First-principles data

DFT-PBE predicts that Zn2LaCP (P4mm, No. 99) has a cell length a of 3.975 angstrom, a unit-cell edge length c of 5.879 angstrom, a density of 5.590 g cm⁻³, a mean distance to the closest neighbouring atom of 2.286 angstrom and a mean interatomic distance between phosphorus and its 8 nearest neighbouring atoms of 2.851 angstrom.